DFT results

We ran r2SCAN+rVV10 on the etch step *NiCl + *Cl → NiCl2(g) (the Ni is an adatom, and takes Cl from the terrace) on NiAl(110), terrace coverage 1.1 Cl/nm² (cell area 0.92 nm²) (remark: the saddle may be that of another motion) and found that its r(Ni-Cl) at the TS, bond formed is 3.33 Å, its Ni–Cl distance at the saddle point, shorter of two bonds broken by the reaction is 3.26 Å, its Ni-Cl distance at the transition state, a bond that the reaction breaks, longer of two is 3.67 Å and its ν_imag of the transition state (lower bound) is 46 cm⁻¹.